Simulation summary

- As1 Li2 S3 Se1 Tl1 in Cm, monoclinic: SevenNet-0 (machine-learned potential) (remark: doubtful: it relaxed to a cell whose proportions differ from the given one's by over 8%) polycrystalline shear wave velocity 1.353 km/s, Debye temperature from elastic constants 157.6 K